Simulation summary

formula; space group; case; functional; remark; result
Ti at the [1-210](10-12) STGB in hcp Ru (tilt axis [1-210], boundary plane (10-12)); -; one segregated atom for every 0.69 nm² of boundary; r²SCAN; not checked against measurements; FS segregation energy with the solute staying at the site exposed by cleavage, substitutional site in bulk Ru as zero (negative = bound) -0.45 eV
NiSi2; #225; unsupported (111) film with a thickness of 1.24 nm, made, 12 atomic layers thick, terminated on each side by Si 0.78 Å above the next Ni plane before relaxation, ordered top-side H adsorption at 8×10¹⁴ atoms/cm², [1-21] transport at 300 K; r²SCAN; not checked against measurements; "Sharvin conductance per unit width with EF shifted by -0.2 eV 7.79 G₀/nm; Sharvin conductance per unit width with EF shifted by -0.1 eV 7.45 G₀/nm; Sharvin conductance per unit width with EF shifted by +0.1 eV 8.31 G₀/nm; Sharvin conductance per unit width with EF shifted by +0.2 eV 8.50 G₀/nm"
tetragonal (P42/nmc) HfO2:Al with Al at a cation-site fraction of 6.25% and compensating V_O at an O-site fraction of 1.56%; -; on a (111) polar-phase template at +2% epitaxial strain, in its own energetically favored orientation, one Hf30Al2O63 quasirandom configuration; HSE06 on r²SCAN+rVV10 geometries; "not checked against measurements; the tetragonal cell is distorted, and is tetragonal only on average"; "energy of the highest filled state with respect to the polar Pca2_1 film's, with the anions as the alignment reference -0.10 eV; CBM position referenced to the CBM of the polar Pca21 film, using anion alignment 0.43 eV"
amorphous In-Ga-Zn oxide (In:Ga:Zn = 1:3:6); -; "Zn atom (bonded to 4 O; 3.11 Å from the defect) at interstitial H (charge -1; as H on metal; nearest metals Zn at 1.6 Å, Zn at 1.6 Å, In at 2.7 Å, Zn at 3.1 Å and Zn at 3.2 Å)"; LAK on r²SCAN geometries; "such values missed their lab check; a learned potential made the glass; usually not the lowest form at this charge; includes a lasting rearrangement of the glass"; ⁶⁷Zn quadrupole coupling C_Q (eQV_zz/h) 12.4 MHz
F_O defect in a-In-Ga-O (In/Ga = 3/1); -; O site with Ga–O = 1.91 Å and In–O = 2.20, 2.21, 2.33 Å before defect formation, EF = E_CBM, chemical potentials from ½F2 and ½O2; HSE06 (relaxed in HSE06); "a learned potential made the glass; not checked against measurements; one site in one model"; "energy required to form the defect in charge state +1 -0.79 eV; energy required to form the defect in charge state -1 0.62 eV"
clean (101) face of TiO2 in the anatase structure; -; "surface Ti atom (bonded to 5 O, and to Cl of the adsorbate; 0.7 Å below the adsorbate-free surface's top heavy atom) beside intact adsorbed MoO2Cl2, at a coverage of 0.86/nm²"; HSE06 ΔSCF on r²SCAN+rVV10 geometries; "its lab check passed, but had no case like this; partly dissociated, with a bond stretched by over 18%; less sure for a transition metal in a compound"; Ti 2p3/2 binding energy shift relative to the substrate peak 0.14 eV
bare W(110); -; "reaction Ru(EtCp)2 → C14H17Ru* + H* (by C-H scission; Ru(EtCp)2 = bis(ethylcyclopentadienyl)ruthenium) at a full inhibitor layer of pyridine (bound by pyridine → C5H4N* + ½ H2; 4.7 per nm²), 1.48 nm² cell"; optB88-vdW//r²SCAN+rVV10; "not checked against measurements; the inhibitors move aside, over an unknown barrier"; "transition-state energy referenced to the reactants at infinite separation 1.40 eV; transition-state energy relative to the adsorbed state 2.29 eV; TS energy on the inhibited surface relative to that on the uninhibited surface, each at its best site 4.52 eV; reaction energy to the adsorbed products, relative to the separated reactants 0.78 eV"
(2×1)-reconstructed Ge(100) surface with each dimer atom capped by a single H; -; etch step (*Ge)2(*GeH)GeF + H2O(g) → (*Ge)(*GeH)GeF(OH) + *GeH (H2O breaking the Ge-Ge back bond), supercell cross-section 1.28 nm²; rev-vdW-DF2//r²SCAN+rVV10; r2SCAN+rVV10 missed its lab check on barriers; "ΔE‡ relative to the adsorbed reactants 1.58 eV; ΔE‡ measured from the separated reactants 1.16 eV; backward activation energy Ea,b 0.79 eV"
gas-phase dissociative ionization e⁻ + SnCl3(OEt) → SnCl3 + OEt⁺ (rearranged) + 2 e⁻; -; -; ωB97M-V//ωB97X-D3(BJ); not checked against measurements; thermochemical threshold Eth(0 K) 9.31 eV
W(110)/amorphous Al2O3/W(110) with an excess of 6.2 O atoms nm⁻²; -; "Al atom (bonded to 3 O at 1.79 to 1.93 Å and 2 W at 2.62 to 2.73 Å; 2.1 Å into the amorphous Al2O3 from the electrode's outer plane) in a stack"; PBEsol ΔSCF on r²SCAN geometries; "atoms' shifts narrowly missed their lab check; one small model of the interface; the stack has a lower, rebuilt form; the shift's zero is unsure by a few tenths of an eV; the frozen core made Al's shifts 12% off in test molecules"; "Al 2p binding energy shift relative to the average in amorphous Al2O3 at 3 to 5.5 Å from the metal -1.44 eV; initial-state contribution to the Al 2p core-level shift relative to the mean line in the amorphous Al2O3 at 3 to 5.5 Å from the metal -0.48 eV; final-state part of the Al 2p CLS (vs. a-Al2O3 mean, 3–5.5 Å from the metal) -0.96 eV"
atomic H adsorbed on bare θ-TaN(0001), ending in Ta; -; surface coverage 1.12 /nm²; vdW-DF2; the surface is metastable, as it has a lower form; minimum H-Ta distance between adsorbate H and surface Ta 2.03 angstrom
dissociation of adsorbed CH3C(N)(O)N into adsorbed CH3C(O)N and N on Cu(111); -; -; RPBE//rev-vdW-DF2; -; ETS − EIS, with the adsorbed reactant as initial state 0.04 eV
polar orthorhombic (Pca21) ZrO2 with Ti on 6.25% of the cation sites; -; (111) film at -2% biaxial strain, one quasi-random Zr30Ti2O64 cell, uniform polarization reversal through the tetragonal structure; r²SCAN+rVV10; "this method missed its lab check; real films switch at far lower fields"; "Ec (intrinsic, max. path slope, forward) 8.5 MV/cm; intrinsic coercive field for backward switching, from the steepest slope of the energy path 8.1 MV/cm"
TiTaN2; #141; Al diffusion by exchange with a vacancy, ordered-alloy cell, substitutional defect at N as a complex with a N monovacancy; PBEsol on r²SCAN geometries; "not checked against measurements; activation energies built on it missed their lab check"; "Em along [010] 1.92 eV; Em (3D), upper bound 1.96 eV; E_saddle,max (solute hops) − E_min (solute–vacancy pair) 1.00 eV"
(101) face of alpha-cristobalite SiO2 carrying 4.9 hydroxyls per square nanometre as single silanols; -; "O atom (in C9H23HfN2O; bonded to C and Hf; accepting an H bond from O) of the adsorbed product of the step O-Hf(NEtMe)3* + iPrOH → O-Hf(NEtMe)2(OiPr)* + HNEtMe (earlier: Hf(NEtMe)4 binds at O-H and loses NEtMe as HNEtMe), at a coverage of 0.61/nm²"; HSE06 ΔSCF on r²SCAN+rVV10 geometries; "not checked against measurements; the product may have lower forms"; core-level O 1s binding-energy shift (relative to O bonded to H and C in gaseous iPrOH) -2.00 eV
In-Ga-Zn oxide (amorphous, 4:2:3 metal atomic ratio); -; "O atom (bonded to 1 In, 2 Ga and 1 Zn; 3.94 Å from the defect) at interstitial H (charge +1; as a hydroxyl; nearest metals In at 2.7 Å, Ga at 2.7 Å, In at 2.8 Å, In at 2.8 Å and Ga at 3.2 Å)"; LAK on r²SCAN geometries; "such values missed their lab check; a learned potential made the glass"; oxygen-17 quadrupolar coupling C_Q 3.16 MHz
bare monoclinic-phase HfO2 (001) substrate; -; "surface Hf atom (bonded to 6 O; 0.8 Å below the adsorbate-free surface's top heavy atom) beside reacted HF (split into F (on Hf) and H (on O)), at a coverage of 0.95/nm²"; r²SCAN ΔSCF on r²SCAN+rVV10 geometries; "its lab check passed, but had no case like this; the surface is metastable, as it has a lower form; other products may be lower; less sure for a transition metal in a compound"; "Hf 4f7/2 binding energy shift relative to the substrate peak 0.09 eV; initial-state term of ΔEB(Hf 4f7/2) relative to the substrate line -0.12 eV; final-state contribution to the Hf 4f7/2 core-level shift relative to the substrate peak 0.21 eV"
isolated Pt adatom on Pt(111); -; -; RPBE; the same calculation in r2SCAN+rVV10 missed its lab check on metal adatoms; adsorption energy relative to the free atom (negative = bound) -3.876 eV
isolated system of one neutral lithium atom and one neutral argon atom; -; lowest unrestricted SCF solution located; scalar-relativistic r²SCAN; -; net number of unpaired electrons at 3.25 Å 1
gaseous tris(dimethylamido)(isopropyl)tin (Sn(iPr)(NMe2)3); -; Sn atom (bonded to 3 N and C), single molecule in vacuum; PBEsol ΔSCF on r²SCAN+rVV10 geometries; its calibration, in a metal, may not carry over; Sn 3d5/2 core-electron binding energy (CEBE) relative to vacuum after calibration to a single measured line 491.12 eV
MoSi2; I4/mmm; free-standing 0.78 nm thick (001) film, 6 atomic layers, both faces Si-terminated and cut 1.29 Å above the next Mo layer, with 9.7 O atoms/nm² adsorbed in an ordered layer on the top face; PBEsol on rescaled r²SCAN geometries; "this method missed its lab check on elements' work functions; partly reconstructed from the ideal cut"; work function Φ averaged over both faces 4.78 eV
La3Pd4; R-3; r2SCAN structure; LAK + Boltzmann transport with a constant mean free path; "the same calculation in r2SCAN missed its lab check; the mean Hall coefficient's sign depends on the scattering that is assumed; so anisotropic that a polycrystal's value can lie far from the mean"; "normal Hall coefficient at 295 K (low field along a, negative for n-type conduction) -1.68 ×10⁻¹⁰ m³/C; low-field ordinary Hall coefficient RH at 295 K for B ∥ c -0.923 ×10⁻¹⁰ m³/C; direction-averaged initial slope dρ_H/dB of the ordinary Hall resistivity at 295 K (negative if electron-like) -1.43 ×10⁻¹⁰ m³/C"
the gas-phase silylation HfF4 + Si2H6 → Hf(SiH3)F3 + SiH3F; -; -; CCSD(T)//ωB97X-D3(BJ); not checked against measurements; enthalpy of reaction at 298 K 91.5 kJ mol⁻¹
gas-phase dissociative ionization e⁻ + BH(OiPr) → BH + OiPr⁺ (rearranged) + 2 e⁻; -; -; ωB97M-V//ωB97X-D3(BJ); not checked against measurements; thermochemical threshold Eth(0 K) 10.65 eV